DFT results

Al2 As3 Ga3 P2 [Cm] was studied in PW91, where its calculated widest gap near the Fermi level equals 1.024 eV and its calculated gap between filled and empty levels equals 1.024 eV.
Al substituting for Zn in CdZnSe2 [P-4m2] (1 in 8) was studied in DFT-LDA (remark: doubtful: it includes the strain energy of another functional's geometry), where its substitution energy equals 0.45 eV.
Within GGA-PBEsol, a (10-10)-oriented 2H-AlN surface (16.2 Å thin film) is found to have a surface energy of 2.32 J/m2.
a (001)-oriented rock-salt MgSe surface (16.3 Å thin film) was studied in HSE06@PBE, where its calculated band gap equals 2.78 eV. When bulk MgSe (zinc blende, F-43m) is measured, the band gap is 4.05 eV (300 K).
B replacing C (BC) in C1 Hf2 N1 [P4/mmm] (B doping level: 25%) was studied in GGA-PBE, where its density of states within about 0.4 eV of the Fermi level equals 0.226 states/eV per atom.
Within GGA-PBE, a (100)-oriented O3 Sc2 surface [C2/m] (16.9 Å thin film) (remark: doubtful: it includes the strain energy of another functional's geometry) is found to have a surface energy of 1.01 J/m2.
Within GGA-PBEsol, Na12Zn2SeS7 [P3m1] is found to have a formation energy of -1.05 eV/atom.
Within BLYP+D3, Na replacing Sr (NaSr) in As1 In1 Sr1 [P3m1] (Na doping level: 16.7%) is found to have a calculated widest gap near the Fermi level of 0.461 eV and a calculated gap between filled and empty levels of 0.000 eV.